When GaSr2Zn2 in C2/c is calculated with DFT-r2SCAN, the spectral reflectance R(λ) at 450 nm is 53 %, the spectral reflectance R(λ) at 550 nm is 61 %, the spectral reflectance R(λ) at 633 nm is 65 % and the spectral reflectance R(λ) at 650 nm is 66 %.
We ran DFT-r2SCAN on RhTiZn2 in P21/m and found that its spectral reflectance R(λ) at 450 nm is 48 %, its spectral reflectance R(λ) at 550 nm is 48 %, its spectral reflectance R(λ) at 633 nm is 52 % and its spectral reflectance R(λ) at 650 nm is 54 %.
We ran DFT-r2SCAN on YAgGa2 in Pnma and found that its spectral reflectance R(λ) at 450 nm is 61 %, its spectral reflectance R(λ) at 550 nm is 58 %, its spectral reflectance R(λ) at 633 nm is 58 % and its spectral reflectance R(λ) at 650 nm is 59 %.
When CoNi2Te2 in Ibam is calculated with DFT-r2SCAN, the spectral reflectance R(λ) at 450 nm is 52 %, the spectral reflectance R(λ) at 550 nm is 56 %, the spectral reflectance R(λ) at 633 nm is 60 % and the spectral reflectance R(λ) at 650 nm is 60 %.
When MgAuGa in F-43m is calculated with DFT-r2SCAN, the spectral reflectance R(λ) at 450 nm is 64 %, the spectral reflectance R(λ) at 550 nm is 84 %, the spectral reflectance R(λ) at 633 nm is 86 % and the spectral reflectance R(λ) at 650 nm is 87 %.
When Al7La3Ni2 in R-3m is calculated with DFT-r2SCAN, the spectral reflectance R(λ) at 450 nm is 59 %, the spectral reflectance R(λ) at 550 nm is 60 %, the spectral reflectance R(λ) at 633 nm is 58 % and the spectral reflectance R(λ) at 650 nm is 58 %.
When AgMg2Pd5 in Pbam is calculated with DFT-r2SCAN, the spectral reflectance R(λ) at 450 nm is 57 %, the spectral reflectance R(λ) at 550 nm is 55 %, the spectral reflectance R(λ) at 633 nm is 56 % and the spectral reflectance R(λ) at 650 nm is 56 %.
When AuGa2Pt2 in P4/mbm is calculated with DFT-r2SCAN, the spectral reflectance R(λ) at 450 nm is 56 %, the spectral reflectance R(λ) at 550 nm is 54 %, the spectral reflectance R(λ) at 633 nm is 57 % and the spectral reflectance R(λ) at 650 nm is 57 %.
When BNbV2 in Cmcm is calculated with DFT-r2SCAN, the spectral reflectance R(λ) at 450 nm is 52 %, the spectral reflectance R(λ) at 550 nm is 54 %, the spectral reflectance R(λ) at 633 nm is 55 % and the spectral reflectance R(λ) at 650 nm is 55 %.
We ran DFT-r2SCAN on ScNi7 in Fm-3m and found that its spectral reflectance R(λ) at 450 nm is 48 %, its spectral reflectance R(λ) at 550 nm is 62 %, its spectral reflectance R(λ) at 633 nm is 65 % and its spectral reflectance R(λ) at 650 nm is 65 %.
We ran DFT-r2SCAN on Ba3In2Zn9 in Immm and found that its spectral reflectance R(λ) at 450 nm is 65 %, its spectral reflectance R(λ) at 550 nm is 65 %, its spectral reflectance R(λ) at 633 nm is 62 % and its spectral reflectance R(λ) at 650 nm is 61 %.
We ran DFT-r2SCAN on Au2BaZn6 in P4/mmm and found that its spectral reflectance R(λ) at 450 nm is 81 %, its spectral reflectance R(λ) at 550 nm is 73 %, its spectral reflectance R(λ) at 633 nm is 74 % and its spectral reflectance R(λ) at 650 nm is 75 %.